Computed values

Formula & System & Functional & Remark & Result \\
\hline
pristine (010) facet of Pnma NiSi (smallest lattice constant b) & surface Ni atom (bonded to 4 Si, and to Cl of the adsorbate; 0.2 Å above the adsorbate-free surface's top heavy atom) beside reacted AlMe2Cl (split into CH3AlCl (on Ni and Si) and CH3 (on Si)), adsorbed at a surface density of 0.89 × 10¹⁴ per cm² & r2SCAN ΔSCF on r2SCAN+rVV10 geometries & its lab check passed, but had no case like this; the thin slab distorts; the surface is metastable, as it has a lower form; its calibration, in a metal, may not carry over; other products may be lower & core-level Ni 2p3/2 binding energy (from the Fermi level, calibrated to one measured line) 852.80 eV \\
pristine NiAl(110) & surface Ni atom (bonded to 6 Al and 4 Ni, and to Mo of the adsorbate; 0.1 Å below the adsorbate-free surface's top heavy atom; one of 2 alike) beside reacted Mo(CO)6 (split into C5MoO5 (on Al and Ni) and CO (on Ni)), adsorbed at a surface density of 1.08 × 10¹⁴ per cm² & r2SCAN ΔSCF on r2SCAN+rVV10 geometries & its lab check passed, but had no case like this; other products may be lower & core-level Ni 2p3/2 binding energy (from the Fermi level, calibrated to one measured line) 852.59 eV; core-level Ni 2p3/2 binding-energy shift (relative to the substrate's own line) -0.28 eV; initial-state part of the Ni 2p3/2 shift (relative to the substrate's own line) -0.27 eV; final-state (screening) part of the Ni 2p3/2 shift (relative to the substrate's own line) -0.01 eV \\